Simulation summary

We ran DFT-PBE on Nb_Ti in rhombohedral TiHfC2 (No. 166) (1 in 7) and found that its a is 3.191 Å, its unit-cell parameter c is 15.59 Å, its mean dopant–neighbour distance over the 6 closest atoms is 2.230 Å and its lattice volume change on a per-atom basis is 0.604 %.

When Mg substituting for Si (site 4 of 9) in GeSi9 (R3m) (1 in 36) is calculated with DFT-PBEsol, the a is 3.862 Å, the unit-cell parameter c is 47.72 Å, the mean dopant–neighbour distance over the 4 closest atoms is 2.574 Å and the lattice volume change on a per-atom basis is 1.250 %.

When Au substituting for Ni (site 2 of 3) in PtNi3Si4 (Pm) (8.33% Au) is calculated with DFT-r2SCAN, the a is 5.265 Å, the lattice constant b is 3.443 Å, the unit-cell parameter c is 5.749 Å, the mean dopant–neighbour distance over the 10 closest atoms is 2.644 Å and the lattice volume change on a per-atom basis is 2.353 %.

We ran PBE+D3(BJ) on a vanadium-for-Mo substitution in trigonal MoWS3Se (No. 156) (1 in 4) and found that its a is 3.189 Å, its unit-cell parameter c is 12.08 Å, its mean dopant–neighbour distance over the 6 closest atoms is 2.353 Å and its lattice volume change on a per-atom basis is -1.081 %.

When CsPbI3 (P4/mbm) is calculated with DFT-PBE, the a is 8.834 Å, the unit-cell parameter c is 6.508 Å, the density is 4.713 g/cm3, the average nearest-neighbor distance ⟨dNN⟩ is 3.385 Å and the mean nearest-neighbour (NN) distance of lead for a coordination number of 6 is 3.236 Å. In experiments on it, a = 8.827, c = 6.299 Å (β, tetragonal perovskite, high-temperature phase).

When trigonal MoW2NbSe8 (No. 156) is calculated with PBE+D3(BJ), the a is 3.315 Å and the unit-cell parameter c is 25.39 Å.

When O_C (site 2 of 3) in rhombohedral WTa4C5 (No. 166) (1 in 20) is calculated with DFT-PBE, the a is 3.156 Å, the unit-cell parameter c is 38.62 Å, the mean dopant–neighbour distance over the 6 closest atoms is 2.356 Å and the lattice volume change on a per-atom basis is 0.233 %.

We ran DFT-PBE on Ag_Na in monoclinic FeNaO2 (No. 12) (1 in 8) and found that its a is 5.389 Å, its lattice constant b is 3.016 Å, its unit-cell parameter c is 5.709 Å, its mean dopant–neighbour distance over the 6 closest atoms is 2.451 Å and its lattice volume change on a per-atom basis is 1.160 %.

We ran r²SCAN+D3(BJ) on Cl_Te (site 2 of 6) in rhombohedral InSb3Te6 (No. 160) (1 in 24) and found that its a is 4.270 Å, its unit-cell parameter c is 61.46 Å, its mean dopant–neighbour distance over the 3 closest atoms is 2.967 Å and its lattice volume change on a per-atom basis is 0.087 %.

When Si5C (I-4m2) is calculated with DFT-PBEsol, the a is 3.566 Å and the unit-cell parameter c is 15.39 Å.

When trigonal AlGa5P6 (No. 156) is calculated with DFT-PBEsol, the a is 3.849 Å and the unit-cell parameter c is 18.84 Å.

When alpha-Si3N4 is calculated with DFT-PBE, the a is 7.809 Å and the unit-cell parameter c is 5.660 Å. As measured, it has a = 7.759, c = 5.613 Å (α).

We ran DFT-PBEsol on C substituting for B (site 1 of 4) in Fe3NiB4 (Pm) (25% C) and found that its a is 3.937 Å, its lattice constant b is 2.841 Å, its unit-cell parameter c is 5.436 Å, its mean dopant–neighbour distance over the 2 closest atoms is 1.694 Å and its lattice volume change on a per-atom basis is -1.434 %.

We ran DFT-PBE on a (110)-cut slab of Ca2SrF6 (about 10 Å thick ({111} on the underlying cubic axes)) and found that its a is 6.904 Å, its lattice constant b is 11.90 Å, its average nearest-neighbor distance ⟨dNN⟩ is 2.400 Å and its thickness between the outermost atoms is 8.159 Å.

When Sc_Ti in tetragonal Al6MoTi (No. 123) (under -1.2% of biaxial strain in the (001) plane, 1 in 4) is calculated with DFT-PBEsol, the a is 3.745 Å, the unit-cell parameter c is 8.523 Å, the mean dopant–neighbour distance over the 12 closest atoms is 2.796 Å and the lattice volume change on a per-atom basis is 0.756 %.

When Si_C (site 1 of 2) in rhombohedral Zr3C2 (No. 160) (12.5% Si) is calculated with DFT-PBE, the a is 3.412 Å, the unit-cell parameter c is 24.50 Å, the mean dopant–neighbour distance over the 6 closest atoms is 2.528 Å and the lattice volume change on a per-atom basis is 4.312 %.